HfPdPb in P4/nmm / r²SCAN+rVV10 / density 12.50 g/cm³ / energy above competing phases 217 meV/atom / cohesive energy 5.05 eV/atom / states at Fermi level 0.66 per eV per atom
CsNi2Cu2Se2 in Cmmm, (010) surface, no spin / PBE / surface energy 0.21 J/m²